First-principles data

According to one-shot HSE06 on r²SCAN+rVV10 orbitals and geometries, a freestanding (-101)-oriented monoclinic Hf0.5Zr0.5O2 (P21/c) thin film with a thickness of 8 cation layers (Hf/Zr in alternate layers, double-sided adsorption, 2 H2O per side, cell area 35 Å²) (remark: not checked against measurements; sensitive to the arrangement of H; the k-mesh can miss a band edge) has an E_ea relative to the bulk conduction-band edge (mean of both sides) of 1.88 eV.

At the r²SCAN+rVV10 level, a freestanding (001)-oriented monoclinic HfO2 (P21/c) thin film with a thickness of 6 cation layers (-1.5% equibiaxial strain, adsorbate-free) (remark: not checked against measurements; the k-mesh can miss a band edge) shows an E_ea relative to the bulk conduction-band edge (mean of both sides) of 3.34 eV.

At the r²SCAN+rVV10 level, a freestanding ZrO2 membrane with (100) faces and 6 cation layers, derived from the antipolar orthorhombic Pbca polymorph (planes indexed using lattice constants 10.1, 5.3, 5.1 Å, after adsorption of 2 HCl on each face of the 27 Å² cell) (remark: not checked against measurements; sensitive to the arrangement of H; the k-mesh can miss a band edge) shows an E_ea relative to the bulk conduction-band edge (mean of both sides) of 4.50 eV.

According to HSE06 on r²SCAN+rVV10 geometries, a substrate-free ultrathin film of anatase-type TiO2 (parent space group I41/amd, (101) orientation, 4 cation layers) (+2% equibiaxial strain, adsorbate-free) (remark: not checked against measurements; the k-mesh can miss a band edge) has an E_ea relative to the bulk conduction-band edge (mean of both sides) of 4.86 eV.